Calculated properties

Q: What does r²SCAN give for TaTi3Rh4Cu16 (space group No. 215)?
A: The V/N is 13 Å^3/atom.

Task: estimate the GGA-PBEsol result for Zr3TiTa6Si8 (space group No. 1).
Answer: V/N 16 Å^3/atom

Task: estimate the r²SCAN+D3(BJ) result for Bi3SbSe8 (space group No. 1).
Answer: V/N 29 Å^3/atom

Task: estimate the MS0 result for ScMo2Al2In2 (space group No. 44).
Answer: V/N 18 Å^3/atom

Q: What does GGA-PBEsol give for RuIrS4 (space group No. 14)?
A: The V/N is 15 Å^3/atom.

Task: estimate the MACE-MPA-0 (machine-learned potential) result for RhCu2In (space group No. 119).
Answer: V/N 15 Å^3/atom

Q: What does GGA-PBEsol give for Pd2Ag2Zn (space group I4/mmm)?
A: The V/N is 15 Å^3/atom.

Q: What does GGA-PBEsol give for Mg3La3Pt2Pd (space group No. 189)?
A: The V/N is 23 Å^3/atom.

Task: estimate the r²SCAN result for NbW2Rh3Al6 (space group No. 65).
Answer: V/N 14 Å^3/atom

Task: estimate the r²SCAN result for WPt12 (space group Im-3).
Answer: V/N 16 Å^3/atom

Task: estimate the MACE-MPA-0 (machine-learned potential) result for RbCaBrI2 (space group No. 11).
Answer: V/N 44 Å^3/atom

Q: What does GGA-PBEsol give for Lu6In2O (space group Fm-3m)?
A: The V/N is 22 Å^3/atom.